First-principles data

LDA run on Ge1 Si1 (P-3m1, trigonal), -3% strain applied along the [0001] axis (remark: doubtful: the gap is so narrow that the bands may be inverted) finished: me* = 0.32 m_e
rev-vdW-DF2 run on Mo3 Se6 Te2 W1 (P3m1, trigonal) finished: me* = 0.56 m_e
r2SCAN run on Al1 As1 Ga1 Sb1 (R3m, rhombohedral) (remark: doubtful) finished: me* = 0.23 m_e
PBEsol run on YScAlN3 (yttrium scandium aluminum nitride) (Cm, monoclinic), +3% strain applied along the [010] axis (remark: doubtful) finished: me* = 0.28 m_e
PBE run on Cd1 Li2 O4 Si1 (C222_1, orthorhombic), +1.5% strain along the [001] axis, no transverse cell relaxation finished: me* = 0.48 m_e
PBE+D3(BJ) run on P-AuBr finished: me* = 0.72 m_e
PBE+D3 run on Sn2S3Se (Pm), +2% biaxial strain in the (100) plane (remark: doubtful) finished: me* = 0.34 m_e
PBEsol run on monoclinic Cu2GeS3 (Cc), -1% biaxial strain in the (001) plane (remark: doubtful: the gap is so narrow that the bands may be inverted) finished: me* = 0.08 m_e